wurtzite boron phosphide, biaxially strained by -2% in the (0001) plane by HSE06@PBE -> theoretical band gap 1.46 eV; vs measured: unstrained BP (F-43m): band gap = 2.1 eV